Calculations on Ru3Ge [Pm-3m] with HISS (remark: without LO-TO splitting) yield a highest zone-center phonon frequency of 234 cm-1.
With rSCAN, we obtain for ordered Sn0.1Ge0.3Si0.6 [R3m] (remark: doubtful: the gap is so narrow that the bands may be inverted) a hole mass (harmonic mean over directions) of 0.182 m_e.
Calculations on Mn3Ir2PdNi6 [Pmm2] with HSEsol yield a calculated band gap of 0.00 eV.
With MS-B86bl, we obtain for ordered Zr0.5Ti0.5MoS4 [P-6m2] a density of states within about 0.4 eV of the Fermi level of 0.267 states/eV per atom.